Calculated properties

Q: What does LAK on r2SCAN geometries give for a Zn atom (neighbours O at 1.93, 1.97, 2.05 and 2.11 Å; H at 1.73 Å; nearest metal In at 3.16 Å; 1.73 Å from the defect) at interstitial H (charge 0; as H on metal; nearest metals Zn at 1.7 Å, Zn at 2.7 Å, Zn at 2.8 Å, Ga at 2.9 Å and Zn at 3.0 Å) in amorphous InGaZnO4 (a-InGaZnO4) (remark: a learned potential made the glass; the isotropic part lacks core polarization; this form is never the stable one in HSE06)?
A: The A_iso(⁶⁷Zn) is -7.5 MHz, the smallest-magnitude principal value of the ⁶⁷Zn hyperfine tensor is -10.7 MHz, the zinc-67 principal hyperfine parameter A of intermediate magnitude is 15.3 MHz and the largest-magnitude principal component of the zinc-67 hyperfine interaction is -27.2 MHz.

Q: What does DD-r2SCAN give for a Nb-for-Si substitution (NbSi) in β-Si3N4 (N↑ − N↓ equivalent to 1 μB at q = 0 and 2 μB at q = -1) (remark: such values missed their lab check)?
A: The emission FWHM at 0 K for electron capture in charge state 0 is 0.53 eV and the emission bandwidth at 0 K for hole capture by a center of charge -1 is 0.53 eV.

Task: estimate the scalar-relativistic r2SCAN result for the Fe + In system (two neutral atoms in free space) (unrestricted formalism, lowest electronic state obtained).
Answer: net number of unpaired electrons at 0.3 Å 1, net number of unpaired electrons at 0.35 Å 1, net number of unpaired electrons at 0.4 Å 1, net number of unpaired electrons at 0.5 Å 1, net number of unpaired electrons at 0.6 Å 1 and net number of unpaired electrons at 0.7 Å 1

Q: What does HSE06 give for a C vacancy near the interface of SiO2 on 4H-SiC(11-20) (0.8 Å into the 4H-SiC from interface 2, at a site bonded to 1 O + 3 Si) (remark: one site in one model; not converged with the cell's size; a charge may be bound only by the small cell; an unsure charge correction; this method missed its lab check)?
A: The vertical (-3 → -4) level relative to the valence band maximum of 4H-SiC is 3.50 eV, the Franck-Condon shift in the final state of the -3 → -4 charge transition is 0.37 eV, the vertical (-4 → -3) level relative to the valence band maximum of 4H-SiC is 2.51 eV, the Franck-Condon shift in the final state of the -4 → -3 charge transition is 0.62 eV and the configuration coordinate displacement ΔQ for the -3/-4 transition is 1.9 amu^½ Å.

Task: estimate the HSE06 result for a Si-for-Hf substitution (SiHf) in m-HfO2 (charge -1, spin 1/2, about C1 symmetry, nucleus: O with 3 Hf at 2.07 to 2.13 Å, 2.76 Å from the atom with the most spin).
Answer: ¹⁷O Fermi contact term -45.5 MHz, axial component of the ¹⁷O hyperfine tensor, (A∥ − A_iso)/2 -4.71 MHz, electric quadrupole interaction constant eQV_zz/h of O-17 0.92 MHz, EFG asymmetry parameter η 0.48, local spin population from Voronoi analysis 0.052 electrons and s-orbital spin population in the atom's PAW sphere 0.005 electrons

Q: What does r2SCAN+rVV10 give for cerium-doped ZrO2 in the polar Pca2_1 phase, Ce on 6.25% of cation sites ((111) film, +1% epitaxial strain, one Zr30Ce2O64 SQS supercell)?
A: The density (ρ) is 6.027 g/cm^3 and the effective IR-active phonon frequency is 288 cm-1.

Task: estimate the rev-vdW-DF2 result for the decomposition of surface-bound C2H5 to surface-bound C2H4 and hydrogen adatom on Mo(110) (remark: this method missed its lab check).
Answer: activation energy from the adsorbed reactant 0.30 eV

Task: estimate the RPBE-D3//r2SCAN+rVV10 result for SF6/Cl/Si0.5Ge0.5(100)-(2×1) with 1 ML Cl, i.e. one Cl per surface dimer atom (not dissociated, surface concentration 0.82E14 cm-2) (remark: not checked against measurements; one random arrangement of the alloy).
Answer: E_slab+ads − E_slab − E_ads,free -0.12 eV